[r²SCAN+rVV10] hydroxylated α-cristobalite SiO2(101) (single silanols, 4.9 OH/nm²), reaction O-H* + B(NMe2)3 → O-B(NMe2)2* + HNMe2 (first ligand exchange), calculated in a cell of 1.63 square nanometers (remark: so low a frequency is only rough): TS imaginary frequency (lower bound) = 98 cm^-1
[r²SCAN+rVV10] F-terminated Si(100)-(2×1) (one F per dimer atom), etch step F(g) → F (on the site's own Si), with the surface's Si-Si parted (the first reaction of F• near the Si-Si dimer bond of (*Si)2(*SiF)SiF; biaxially strained by -2%), computational cell spanning 1.14 nm² in the surface plane (remark: the etchant has already bound at the start; the saddle may be that of another motion; so low a frequency is only rough): TS imaginary frequency (lower bound) = 152 cm^-1